RPBE//r²SCAN+rVV10 run on H/Ge(110) at a coverage of one H on every top-layer Ge atom, etch step (*Ge)(*GeH)2Ge• + PF5(g) → (*Ge)(*GeH)2GeF + PF4(g) (the dangling bond taking F from PF5), 1.36 nm² surface cell (remark: r2SCAN+rVV10 missed its lab check on barriers; a state is metallic, and so sensitive to the k-mesh; semilocal DFT tends to lower or remove radicals' barriers) finished: activation energy from the adsorbed state = 0.61 eV, maximum energy increase from any state to any later state along the reaction path, counting desorption = 1.00 eV
rev-vdW-DF2//r²SCAN+rVV10 run on amorphous SiO2 with 4.1 OH per nm², reaction O-H* + O-SnMe3* → (O)2SnMe2* + CH4 (later ligand exchange; following O-H* + SnMe4 → O-SnMe3* + CH4; the grafted Sn is bonded to one O of the surface), 1.45 nm² cell (remark: r2SCAN+rVV10 missed its lab check on barriers; may be largely strain; one patch of a glass that a learned potential made) finished: E_a = 1.39 eV, transition-state energy relative to the adsorbed products = 1.80 eV
HSE06-D3(BJ)//r²SCAN+rVV10 run on β-Si3N4(0001) with 6.0 F and 6.0 NH per nm², etch step (*N)SiF3 + HF(g) → *NH + SiF4(g) (HF breaking the last Si-N back bond; once the site has reacted with 2 HF), 1.50 nm² cell (remark: r2SCAN+rVV10 missed its lab check on barriers) finished: activation energy from the adsorbed state = 1.24 eV, transition-state energy relative to the separated reactants = 0.94 eV, transition-state energy relative to the adsorbed products = 1.93 eV
HSE06-D3(BJ)//r²SCAN+rVV10 run on H/Si(111) at a coverage of one H on every top-layer Si atom, etch step (*Si)GeBr3 + HBr(g) → *SiH + GeBr4(g) (HBr breaking the last Ge-Si back bond), 1.15 nm² surface cell (remark: r2SCAN+rVV10 missed its lab check on barriers) finished: activation energy from the adsorbed state = 2.31 eV, transition-state energy relative to the separated reactants = 2.00 eV, transition-state energy relative to the adsorbed products = 2.16 eV, maximum energy increase from any state to any later state along the reaction path, counting desorption = 2.31 eV